Computed values

PbNb$_6$O$_{16}$ (space group Amm2, no. 38) was studied in PBEsol, where its formation enthalpy equals -2.59 eV atom⁻¹.
Zr$_6$Ge$_2$N (space group P$\bar{3}$1m, no. 162) (biaxially strained by -1% in the (11$\bar{2}$0) plane) was studied in HISS, where its mean atomic volume equals 20.2 Å³/atom.
Within r2SCAN, SrIr$_4$P$_3$ (space group P4/mmm, no. 123) is found to have a density of 11.62 g/cm³, a mean NN distance of 2.458 Å, a cell parameter a of 3.951 Å, a length of lattice vector c of 8.694 Å and an average Ir-site bond length (4 nearest neighbors) of 2.384 Å.
Within LDA, La4SnAsTe2 (space group P2/m) (on the lattice of La4GeAsTe2) is found to have a calculated band gap of 0.00 eV.